TiNiGeSi (Pmn21) was studied in PET-OMat-S (machine-learned potential), where its bulk modulus B equals 132 GPa. Ge3C (P3m1) was studied in DFT (PBE), where its bulk modulus B equals 86 GPa. Within PET-OMAD-S (machine-learned potential), ordered In0.25Ga0.75Sb (Pmm2, #25) is found to have a bulk modulus B of 47 GPa. Within PET-MAD-S 1.6 (machine-learned potential), TaMoC2 (P4/mmm, #123) is found to have a bulk modulus B of 283 GPa. Within r2SCAN meta-GGA, ordered AlP0.75As0.25 (Amm2, #38) is found to have a bulk modulus B of 87 GPa. Within SevenNet-l3i5 (machine-learned potential), CuCoNi (I4mm, #107) is found to have a bulk modulus B of 194 GPa. Within SevenNet-0 (machine-learned potential), Bi2FeAlO6 (R3, #146) (remark: not the ground state) is found to have a bulk modulus B of 70 GPa. Within DFT (PBE), monteponite (CdO) is found to have a bulk modulus B of 127 GPa. As measured, CdO (Fm-3m) has a bulk modulus of 140 GPa. AuCu3-type YIn3 was studied in DFT (PBEsol), where its bulk modulus B equals 63 GPa. Within PET-OMat-S (machine-learned potential), HfSi2CGe2 (Imm2, #44) is found to have a bulk modulus B of 93 GPa. Ta2VAl9 (Fmmm, #69) was studied in MACE-MPA-0 (machine-learned potential), where its bulk modulus B equals 151 GPa. Within SevenNet-l3i5 (machine-learned potential), Hf3Zr2O4N (R3m, #160) is found to have a bulk modulus B of 268 GPa. Within PET-MAD-S 1.6 (machine-learned potential), CaPdBr6 (R-3, #148) is found to have a bulk modulus B of 27 GPa. ZrSn2PtS8 (C2/m, #12) was studied in PET-OMAD-S (machine-learned potential), where its bulk modulus B equals 38 GPa. Within WC, B3 ZrC is found to have a bulk modulus B of 158 GPa. Measurements on ZrC (Fm-3m) find a bulk modulus of 206 GPa (298 K). CoCuAl (Imma, #74) was studied in EAM (force field), where its bulk modulus B equals 120 GPa. Within DFT-LDA, Co (Fd-3m, #227) (remark: doubtful) is found to have a bulk modulus B of 222 GPa. In the lab, Co (P63/mmc) shows a bulk modulus of 190.1 GPa (single crystal, from single-crystal elastic constants). Zr5C2N3 (R-3m, #166) was studied in MACE-MPA-0 (machine-learned potential), where its bulk modulus B equals 258 GPa. 4H-Si (P63/mmc, #194) was studied in CHGNet 0.3.0 (machine-learned potential), where its bulk modulus B equals 75 GPa. As measured, Si (phase not stated) has a bulk modulus of 99.2 GPa (single crystal, 77.2 K, from single-crystal elastic constants). Within r2SCAN meta-GGA, double perovskite Cs2InBiBr6 (Fm-3m) is found to have a bulk modulus B of 16 GPa. WRu2Co (P4/mmm, #123) was studied in DFT (PBEsol), where its bulk modulus B equals 329 GPa. ScAlO3 (R3c) was studied in r2SCAN meta-GGA, where its bulk modulus B equals 195 GPa. Experimentally, ScAlO3 (GdFeO3-type perovskite, Pnma) has a bulk modulus of 218 GPa (isothermal, from high-pressure compression). WO2 (Pa-3, #205) (at the lattice parameters of SnO2) was studied in PET-OMAD-S (machine-learned potential), where its bulk modulus B equals 210 GPa. Within PET-OMat-S+D3(BJ) (machine-learned potential), NaMg4LaAs4 (P2/m) is found to have a bulk modulus B of 52 GPa. SiGe (P3m1) was studied in r2SCAN meta-GGA, where its bulk modulus B equals 86 GPa. Within r2SCAN meta-GGA, BaScBO3F2 (P-62c, #190) is found to have a bulk modulus B of 69 GPa. Within MACE-MPA-0 (machine-learned potential), ordered SrHf0.5Ti0.5O3 (Amm2, #38) is found to have a bulk modulus B of 134 GPa. PbSi3C4 (P-43m, #215) was studied in DFT (PBEsol), where its bulk modulus B equals 188 GPa. Within PET-OMat-S (machine-learned potential), Y2GaN3 (I4/mmm) (on the lattice of Y2InN3) is found to have a bulk modulus B of 99 GPa. CdHg2Zn3Te6 (Cm, #8) was studied in Stillinger-Weber (force field), where its bulk modulus B equals 49 GPa. Within DFT (PBE), CoRuAl2 (P4/mmm, #123) is found to have a bulk modulus B of 188 GPa. YAlAs2 (P4/mmm) (on the lattice of ScAlAs2) was studied in DFT (PBEsol), where its bulk modulus B equals 122 GPa.